Calculated properties

compound & theory & length of the reacting B–C bond in the first reactant [Å] & Mayer bond index for the B-C bond that reacts in the first reactant & Hirshfeld charge of B in the first reactant [e] & length of the reacting Si–Cl bond in the second reactant [Å] & Mayer bond order of the reacting Si-Cl bond in the second reactant & q_Hirshfeld(Si) in reactant 2 [e] \\
\hline
gas-phase ligand-exchange reaction B(CH3)3 + SiCl(CH3)3 → BCl(CH3)2 + Si(CH3)4 & ωB97X-D3(BJ) & 1.58 & 1.19 & 0.20 & 2.08 & 1.09 & 0.39 \\